Formula  Space group  System  Method  RPBE-calculated carbon adsorption energy ΔE_C* [eV]
Mo2Ga2C  P63/mmc  (0001) surface  RPBE  2.21